At the GGA-PBE level, a (11-20)-oriented surface of hexagonal hafnium molybdenum nitride HfMoN2 [P-6m2] (3.6 Å slab) (remark: doubtful: it includes the strain energy of another functional's geometry) shows a specific surface energy of 1.38 J/m2. According to DFT-LDA, the neutral Cu_{i} defect in trigonal Mo2 S1 Se1 Te2 [P3m1] (24-atom cell, chemical potentials of the pure elements) (remark: doubtful: it includes the strain energy of another functional's geometry) has a ΔEf of 1.17 eV. According to GGA-PBE, the neutral V_{Zn} defect in trigonal ordered Cd0.5Zn0.5S [P3m1] (supercell size: 36 atoms) (remark: doubtful: the moment doesn't fit the electron count, so bands are partly filled on this k-mesh) has a net magnetic moment of the simulation cell (spin only) of 0.887 μ_B and a maximum local spin moment of 0.114 μ_B. At the PBE+D3(BJ) level, In2TeSe [R3m] shows a frequency of the lowest Γ-point optical mode (negative values denote imaginary frequencies) of 34.34 cm-1. According to GGA-PBEsol, rhombohedral Li1 Na1 Nb1 S6 Ta1 [R3] (remark: doubtful: the cell and its end members may not have kept one structure) has a mixing energy relative to Li2TaNbS6 and Na2TaNbS6 in the R3 structure of 12.16 meV/atom. According to r2SCAN+SOC, hexagonal intermetallic MgYAg [P-62m] has a density of states within about 0.2 eV of the Fermi energy of 0.807 states/eV per atom. According to rev-vdW-DF2, trigonal titanium niobium molybdenum nitride Ti2NbMoN4 [P3m1] has a density of states within about 0.4 eV of the Fermi energy of 0.545 states/eV per atom. According to GGA-PBE, the neutral Ge_{Zn} defect in rhombohedral Ge1 N2 Zn1 [R-3m] (28-atom cell, chemical potentials of the pure elements) has a ΔEf of 1.21 eV. According to GGA-PBE, hexagonal gallium selenide GaSe [P6_3/mmc] has a theoretical energy band gap of 0.00 eV. Measurements on GaSe (hexagonal) find a band gap of 2.1 eV (300 K, direct). According to GGA-PBEsol, Li2AgSn2 [I41/amd] has a volume per atom of 20.5 Å³ per atom. At the GGA-PBEsol level, rhombohedral magnesium tin arsenide MgSnAs2 [R3m] shows a frequency of the lowest Γ-point optical mode (negative values denote imaginary frequencies) of 45.04 cm-1. At the MACE-MPA-0+D3(BJ) (machine-learned potential) level, rhombohedral ordered InSe0.5S0.5 [R3m] shows a volume per atom of 28.7 Å³ per atom.